rhombohedral HgPb2SnTe4 (R3m) / PET-MAD-S 1.6 (machine-learned potential) / elastic stiffness coefficient c11: 46.91 GPa / elastic stiffness coefficient c12: 41.48 GPa / elastic stiffness coefficient c13: 31.93 GPa / elastic stiffness coefficient c33: 56.18 GPa / elastic stiffness coefficient c44: -0.53 GPa